Computed values

- monoclinic Cu$_4$Hg$_2$Ge$_2$Te$_3$S$_5$ [Pm]: DFT (r2SCAN) heat of formation -0.25 eV/atom
- BeCd2O3 [Cmc21], (110) surface, 10.0 Å film: HSE12 (remark: doubtful: it includes the strain energy of another functional's geometry) E$_{surf}$ 1.85 J m⁻²
- tetragonal HgZnSe$_2$ [I$\bar{4}$2d]: HLE16 (remark: doubtful) ⟨ε$_∞$⟩ 6.741, isotropically averaged refractive index n(λ → ∞) 2.596
- orthorhombic MoPt$_2$(100) [Immm], t$_{film}$ = 9.6 Å: DFT (r2SCAN) average distance from each atom to its closest neighbor 2.607 Å, vertical distance between the film's topmost and bottommost nuclei 8.060 Å, minimum interatomic distance 2.413 Å
- hexagonal ZrNiAuAl [P$\bar{6}$m2], Li substituting for Ni, 1/8 substitution: HSE12s mean density of states in a window of roughly ±0.4 eV centred on E$_F$ 0.361 states/eV per atom
- LaCoSb2 [P4/nmm], neutral La-on-Co antisite, 32-atom cell: DFT (r2SCAN) (remark: doubtful) net spin magnetization integrated over the cell 10.08 Bohr magnetons
- Y2Sc3AlN6 [C2], neutral N vacancy (site 1 of 3), 48-atom cell: mBEEF theoretical maximum gap around the Fermi energy 0.737 eV, theoretical energy gap between occupied and unoccupied states 0.000 eV
- tetragonal Sc$_4$As$_2$PSe [P4/mmm]: MS1 mean density of states in a window of roughly ±0.4 eV centred on E$_F$ 0.237 states/eV per atom, Sc$_4$As$_3$Se–Sc$_4$P$_3$Se mixing energy (Pm$\bar{3}$m endmembers as reference) 5.721 meV atom⁻¹
- triclinic InGeBr$_3$ [P$\bar{1}$], neutral In vacancy, pure-element reservoirs, 30-atom supercell: DFT (PBEsol) defect formation energy 0.65 eV
- trigonal Fe$_2$Te [P$\bar{3}$m1]: DFT-LDA mean density of states in a window of roughly ±0.2 eV centred on E$_F$ 0.833 states/eV per atom, near-E$_F$ spin polarization 9.84 %, shear modulus (VRH average) 32.88 GPa, E$_{VRH}$ 84.92 GPa, C11 190.0 GPa, C12 84.49 GPa
- orthorhombic thallium fluoride (TlF) [Pmmn], (010) face, t$_{film}$ = 17.8 Å: MS1 IP 5.63 eV
- MgZnGa [C2/m]: r2SCAN+SOC mean density of states in a window of roughly ±0.2 eV centred on E$_F$ 0.272 states/eV per atom